First-principles data

At the DD-PBE0 on HSE06 geometries level, Ta_Hf in polar orthorhombic hafnium dioxide [Pca21] (charge 0, spin 1/2, about C1 symmetry, nucleus: Ta with 7 O at 2.02 to 2.25 Å, part of the defect and with the most spin) (remark: the electron may be partly the host's own) shows a N↑ − N↓ in the atom's Voronoi cell of 0.699 electrons.